Calculations on the band of the antisymmetric Si-H stretch of SiH2 bonded to two Si (one mode per cell) at the reacting site before the step SiH2* → Si* + H2(g) (bridging the two atoms of one dimer (Si and Si)) on Si(001)-2×1 without spectator adsorbates (2.4 nm² per periodic cell) with r2SCAN+rVV10 (remark: not checked against measurements) yield an absolute IR intensity A per cell (E-field perpendicular to the surface) of 0.0 km/mol. With PBEsol, we obtain for the band of the Si-O stretch of OH bonded to Si (mixed with the bend of OH bonded to Si; motion of the slab's own bonds; 7 modes per cell) at the reacting site after the step O-MoOCl3* + NH3 → O-MoOCl2(NH2)* + HCl (earlier: MoOCl4 binds at O-H and loses Cl as HCl) on α-cristobalite SiO2(101) with a single-silanol density of 4.9 nm⁻² (1.6 nm² per periodic cell) (remark: not checked against measurements; the product may have lower forms; rough, from few k-points) an IIR per cell (in-plane, x + y) of 1400 km/mol. Calculations on the band of the Si-N stretch of NH2 bonded to Si (mixed with the motion of the slab's own bonds; 4 modes per cell) at the reacting site after the step Mo(CO)6 → Mo(CO)5* + CO on β-Si3N4(0001) with surface densities of 6.0 nm⁻² for NH2 and 6.0 nm⁻² for NH (1.5 nm² per periodic cell) with PBEsol (remark: not checked against measurements; the product may have lower forms) yield an absolute IR intensity A per cell (E-field perpendicular to the surface) of 50 km/mol. Calculations on the band of the rock of CH3 bonded to Ru and Si (the 2nd highest in wavenumber of 3 such; one mode per cell) at the reacting site after the step SiHMe3 → SiMe3* + H* on Ru(0001) with no preadsorbed species (1.0 nm² per periodic cell) with r2SCAN+rVV10 (remark: not checked against measurements; the product may have lower forms) yield an absolute IR intensity A per cell (E-field perpendicular to the surface) of 0.0 km/mol. With rev-vdW-DF2, we obtain for the band of the rock of CH3 bonded to N (mixed with the antisymmetric N-C stretch of CH3 bonded to N; the 4th highest in wavenumber of 4 such; one mode per cell) at the reacting site after the step SiMe3(NMe2) → SiMe3* + NMe2* on bare Mo(110) (1.1 nm² cell) (remark: not checked against measurements; the product may have lower forms) an absolute IR intensity A per cell (E-field perpendicular to the surface) of 0.0 km/mol.